[MACE-MPA-0 (machine-learned potential)] Co1 Cu4 (P4_2/m, tetragonal): bulk modulus = 136 GPa
[PBEsol] Ag2 Cl1 I1 (P3m1, trigonal): bulk modulus = 34 GPa
[rev-vdW-DF2] Hf2N2BrI (Pmm2): bulk modulus = 42 GPa
[PET-OMat-S (machine-learned potential)] Cu2 Ni2 Rh1 Ta1 (Imm2, orthorhombic): bulk modulus = 214 GPa
[PBEsol] Fe1 Ta2 Zn1 (P4/mmm, tetragonal): bulk modulus = 200 GPa
[optB88-vdW] Sn (P63/mmc): bulk modulus = 33 GPa; vs measured: Sn (I41/amd): bulk modulus 52 GPa
[PET-OMAD-S (machine-learned potential)] MgAg2Sn (P4/mmm): bulk modulus = 71 GPa
[r²SCAN] Cr3 Pt1 (Pm-3m, cubic): bulk modulus = 284 GPa